Computed values

[r2SCAN] monoclinic TiNbCo8Cu2 (space group Cm), palladium incorporated on the copper sublattice (PdCu) (next to 12 Co, 3 Cu and 1 Nb), 1 out of 6 (remark: doubtful): substitutional energy = -0.77 eV
[r2SCAN] tetragonal Ru5NiAl6 (space group P4/mmm), iron incorporated on the ruthenium sublattice (FeRu) (site 3 of 3), 1 out of 20: DOS near EF (about ±0.4 eV) = 0.571 states/eV per atom, spin polarization ratio near the Fermi energy = -4.03 %, highest spin moment of any atom = 2.788 μ_B
[HISS+SOC] cubic Ir2ZnAl (space group Fm-3m), (110) slab, 12.7 Å thin film: theoretical band gap = 0.00 eV
[r2SCAN] monoclinic Sr2FePbO6 (space group P21/c), neutral hydrogen at an interstitial site (H_{i}), periodic cell with 40 atoms (remark: not the ground state): maximum host-atom displacement = 0.245 Å
[r2SCAN] monoclinic AgAs2 (space group P21/c), (001) slab, 11.6 Å thin film: CBM depth below vacuum = 4.80 eV
[r2SCAN] monoclinic Y2PdGe (space group P21/m), (010) slab, 12.8 Å thin film: average distance from each atom to its closest neighbor = 2.804 Å, extent of the slab's atomic coordinates along the surface normal = 10.81 Å, shortest interatomic contact = 2.760 Å
[PBEsol] rhombohedral In3Ga2P4Sb (space group R3m): Hill shear modulus = 31.85 GPa, VRH Young's modulus = 81.90 GPa, elastic constant C11 = 110.8 GPa, elastic constant C12 = 39.69 GPa, elastic constant C13 = 35.38 GPa, elastic constant C33 = 131.3 GPa
[r²SCAN+D3(BJ)-ATM] PtAg5 (space group P4/mmm), neutral Ag vacancy (site 3 of 3), 24-atom cell: DOS near EF (about ±0.4 eV) = 0.355 states/eV per atom